Simulation summary

We ran r2SCAN on a free-standing 2D crystal of MnSe4Sn in C2/m (2 layers) and found that its largest on-site spin moment is 3.398 μ_B.
When a thin (110)-oriented layer of InPdPtY (about 12 Å thick, with Ga for the outermost In) is calculated with HSE06, the theoretical energy band gap is 0.00 eV.
When the (100) surface of B11 TiAu in P4/nmm (9.9 Å film) is calculated with PBEsol, the surface energy γ is 2.09 J/m².
When Sc2Ir6B in Fm-3m is calculated with r2SCAN+SOC, the formation energy from the elements is -0.80 eV atom⁻¹.
We ran PET-OMat-S (machine-learned potential) on AsCuGeSe in R3m and found that its isotropic shear modulus μ (Hill approximation) is 26.99 GPa, its Young's modulus E in the Hill approximation is 70.48 GPa, its elastic stiffness constant C11 is 98.98 GPa, its elastic stiffness constant C12 is 46.13 GPa, its elastic stiffness constant C13 is 34.47 GPa and its elastic stiffness constant C33 is 116.6 GPa.
We ran r2SCAN+D3(BJ) on the neutral point defect Se_i in S7SeSn3Zr in P1 (24-atom cell, from the pure elements) (remark: doubtful: it includes the strain energy of another functional's geometry) and found that its formation enthalpy is 1.04 eV.
We ran HISS on the neutral point defect Va_Ca (next to 6 Ca and 6 Sr) in Ca4LaSr2 in P3m1 (28-atom cell) and found that its D(E) averaged from about 0.4 eV below to about 0.4 eV above EF is 1.085 states/eV per atom.
We ran r2SCAN on the (110) surface of Y2ZnIn in P4/mmm (10.1 Å film) and found that its mean nearest-neighbour (NN) spacing is 3.117 Å, its geometric slab thickness excluding atomic radii is 7.810 Å and its shortest interatomic distance is 3.061 Å.
We ran HISS on the (100) surface of Co3Pt4Ni in I4/mmm (7.5 Å film) (remark: doubtful: it includes the strain energy of another functional's geometry) and found that its surface energy γ is 1.78 J/m².
When N2Ti3V in Imma is calculated with PET-OMAD-S (machine-learned potential), the formation energy from the elements is -1.39 eV atom⁻¹.
When the (110) surface plane of CuPtZr4 in P4/mmm (7.0 Å film) is calculated with optB88-vdW (remark: doubtful: it includes the strain energy of another functional's geometry), the surface energy γ is 1.90 J/m².
We ran PBEsol on the point defect Fe_Mn in LaMnNSi in P4/nmm (1 in 8) and found that its D(E) averaged from about 0.4 eV below to about 0.4 eV above EF is 0.438 states/eV per atom, its spin polarization ratio near the Fermi energy is 21.67 %, its net spin magnetization integrated over the cell is 10.73 μ_B and its largest on-site spin moment is 1.648 μ_B.
When the neutral point defect Sn_i in AlSn3Zr5 in P63/mcm (36-atom cell, from the pure elements) is calculated with LDA (remark: doubtful: it includes the strain energy of another functional's geometry), the formation enthalpy is 2.52 eV.
When Nb2Pt2Ag3Pd5 in Cm is calculated with HSE06, the theoretical energy band gap is 0.00 eV.
We ran HSE06 on the (110) surface of W4B3 in C2/m (11.8 Å film) and found that its theoretical energy band gap is 0.00 eV.
When the (100) surface plane of IrTaZn2 in I-4m2 (4.2 Å film) is calculated with r2SCAN, the mean nearest-neighbour (NN) spacing is 2.573 Å, the geometric slab thickness excluding atomic radii is 2.411 Å and the shortest interatomic distance is 2.531 Å.
When the point defect P_B in B4Cr in Immm (1 in 24) is calculated with HSE06 (remark: doubtful: it includes the strain energy of another functional's geometry), the energy of substitution is 1.69 eV.
When the (100) surface of CoSn4 in P4/nbm (6.2 Å film) is calculated with r2SCAN, the mean nearest-neighbour (NN) spacing is 2.679 Å, the geometric slab thickness excluding atomic radii is 4.133 Å and the shortest interatomic distance is 2.568 Å.
We ran r2SCAN on the (100) surface plane of BeSiTe4Tl2 in I-42m (12.5 Å film) and found that its EA is 4.81 eV.
We ran r2SCAN on ZrTa4C5 in I4/mmm and found that its D(E) averaged from about 0.4 eV below to about 0.4 eV above EF is 0.284 states/eV per atom.
We ran PBEsol on the (001) surface plane of OPb in P212121 (13.0 Å film) and found that its EA is 3.06 eV.
When the (11-20) surface plane of AlAsCdSe in R3m (6.2 Å film) is calculated with PBEsol, the theoretical energy band gap is 1.09 eV.
When Cs4O4Rh in I4/m is calculated with SCAN+rVV10 (remark: not the ground state), the total magnetic moment per atom is 0.33 μB per atom.
We ran PBEsol on Ti5RhCo4 in P4/mmm (remark: doubtful) and found that its total magnetic moment per atom is 0.27 μB per atom.
We ran r2SCAN on the point defect Mg_Mn in full-Heusler Cu2InMn (1 in 8) and found that its D(E) averaged from about 0.4 eV below to about 0.4 eV above EF is 0.324 states/eV per atom, its spin polarization ratio near the Fermi energy is -16.98 % and its largest on-site spin moment is 4.119 μ_B.
When Au8SnZn2 in C2/m is calculated with PBEsol, the ΘD (elastic) is 163.7 K.
When the neutral point defect Va_Se in CoSe2Zr6 in P31m (27-atom cell) is calculated with r2SCAN, the D(E) averaged from about 0.4 eV below to about 0.4 eV above EF is 0.837 states/eV per atom.
We ran HSE06 on the (101) surface plane of Ag4Au5Zn in P4/mmm (11.4 Å film) (remark: doubtful) and found that its D(E) averaged from about 0.2 eV below to about 0.2 eV above EF is 0.272 states/eV per atom.
When CuGaU in P63/mmc is calculated with LDA, the D(E) averaged from about 0.2 eV below to about 0.2 eV above EF is 1.449 states/eV per atom, the spin polarization ratio near the Fermi energy is 29.38 % and the largest on-site spin moment is 1.665 μ_B.
When As substituting for O in delafossite PdCoO2 in R-3m (1 in 14) is calculated with LDA+U (remark: doubtful), the D(E) averaged from about 0.4 eV below to about 0.4 eV above EF is 0.326 states/eV per atom.
We ran HSE06 on K2ScTe8Y in P422 and found that its theoretical energy band gap is 0.43 eV.
When the (110) surface plane of Pt2Ta in I4/mmm (9.5 Å film) is calculated with PBEsol, the surface energy γ is 2.04 J/m².